Computed values

According to HSE06, neutral antisite B on the P sublattice (site 6 of 6) in ordered In0.5Al1.5BP3 (P1) (24-atom cell, μi = μi(pure element)) (remark: doubtful: it includes the strain energy of another functional's geometry) has a formation energy of 2.60 eV.
According to PBEsol+DMFT, Ni4Rh3 (I4/mmm) has a largest paramagnetic-state d-shell local moment at long times of 0.287 Bohr magnetons, a maximum short-time (τ = 0) d-shell moment of 1.304 Bohr magnetons and a quasiparticle mass enhancement factor m*/mb of 1.735.